indium fluoride (R-3c, No. 167), -2% equibiaxial strain in (0001)
functional: PBEsol
remark: doubtful: the pseudopotential, basis or grid may have caused an error
E_strain: 1.350 meV/atom
mean in-plane stress (negative in compression): -0.333 GPa

CSi5 (R32, No. 155), +0.5% equibiaxial strain in (0001)
functional: r2SCAN
E_strain: 0.774 meV/atom
mean in-plane stress (negative in compression): 1.537 GPa

La2AsN (P4/mmm, No. 123), uniaxial [110] strain of +1.2%
functional: r2SCAN+D3(BJ)
E_strain: 1.791 meV/atom
uniaxial stress (+ tensile, − compressive): 1.986 GPa

BaRh2Sn (P63/mmc), -2% biaxial strain in the (10-10) plane
functional: PET-MAD-S 1.6 (machine-learned potential)
E_strain: 5.209 meV/atom
mean in-plane stress (negative in compression): -1.762 GPa

AlKSe2 (I4/mcm, No. 140), (001) biaxial strain, ε_∥ = +2.4%, ε_⊥ = 0
functional: MACE-MPA-0 (machine-learned potential)
E_strain: 4.729 meV/atom
mean in-plane stress (negative in compression): 1.075 GPa

ordered Si0.5Ge0.25Sn0.25 (Pmm2, No. 25), +3% equibiaxial strain in (001)
functional: r2SCAN
E_strain: 16.53 meV/atom
mean in-plane stress (negative in compression): 3.595 GPa

wurtzite gallium phosphide (P6_3mc, No. 186), sheared by +3% between the [1-100] and [0001] axes
functional: PET-OMAD-S (machine-learned potential)
E_strain: 2.208 meV/atom
τ_shear: 1.149 GPa

Hg4ZnSeTe4 (R3m), +1% uniaxial strain along [0001]
functional: Stillinger-Weber (force field)
E_strain: 0.491 meV/atom
uniaxial stress (+ tensile, − compressive): 0.504 GPa

orthorhombic TiNiSi (Pnma), +1.2% shear strain between [010] and [001]
functional: PET-OMat-S (machine-learned potential)
E_strain: 0.639 meV/atom
τ_shear: 1.302 GPa

W4Ni (I4/m), -1% biaxial strain in the (001) plane
functional: MEAM (force field)
remark: doubtful: it relaxed to a cell whose proportions differ from the given one's by over 8%
E_strain: 4.192 meV/atom
mean in-plane stress (negative in compression): -4.645 GPa

AlZn5Ag2 (Pbam, No. 55), (010) biaxial strain, ε_∥ = +3%, ε_⊥ = 0
functional: r2SCAN
remark: doubtful
E_strain: 14.65 meV/atom

ordered Hg0.2Mg0.8S (I-4, No. 82), +4.5% strain along [110], no Poisson relaxation
functional: CHGNet 0.3.0 (machine-learned potential)
E_strain: 8.635 meV/atom
uniaxial stress (+ tensile, − compressive): 2.539 GPa